ordered Ga0.5Al0.5N (P3m1, No. 156), P3m1 configuration, 50% heteroatomic pairs | PET-MAD-S 1.6 (machine-learned potential) | volume 11 Å³/atom
anatase HfO2 | DFT-LDA (remark: doubtful: it includes the strain energy of another functional's geometry) | energy relative to the Pca21 structure 51.56 meV/atom
TaVC (P3m1) | DFT-LDA | density of states within about 0.2 eV of the Fermi level 0.420 states/eV per atom | mean Fermi velocity 2.534 10⁵ m/s
LaIn3 (Pm-3m) | DFT (PBEsol) | density of states within about 0.2 eV of the Fermi level 0.525 states/eV per atom | shear modulus (Hill average) 33.04 GPa | Young's modulus (Hill average) 83.50 GPa | elastic constant C11 97.84 GPa | elastic constant C12 39.40 GPa | elastic constant C44 35.86 GPa
Na2MnF6 (Fm-3m, No. 225) | HSE06 hybrid DFT | calculated band gap 5.4 eV
CsSnI2Br perovskite (P4/mmm, No. 123) | MACE-MPA-0 (machine-learned potential) | elastic constant C44 5.05 GPa | Poisson's ratio (Hill average) 0.302 | longitudinal speed of sound in a polycrystal 2.645 km/s | transverse speed of sound in a polycrystal 1.409 km/s | elastic Debye temperature 130.1 K
ordered In0.25Ga0.75Se (P3m1, No. 156) | PBE+D3(BJ) | calculated smallest direct gap 0.608 eV
Zn2SnGeO6 (R3, No. 146), ε_biax = -0.75% in the (0001) plane | DFT (PBE) | hole mass (harmonic mean over directions) 2.261 m_e | energy relative to the unstrained cell 1.428 meV/atom | mean in-plane stress, positive in tension -2.864 GPa
La2Zr2O7 (Fd-3m) | DFT-LDA | electron effective mass 0.97 m_e
Ti2NbVS8 (Pmmm) | r2SCAN meta-GGA | magnetic moment 0.1 μB/atom
LuPdZnAl (F-43m) | DFT (PBE) | volume 18 Å³/atom
Hf2ZrSe4Te2 (C2/m), +4.5% biaxial strain in the (100) plane | PBE+D3(BJ) (remark: doubtful) | density of states within about 0.2 eV of the Fermi level 0.096 states/eV per atom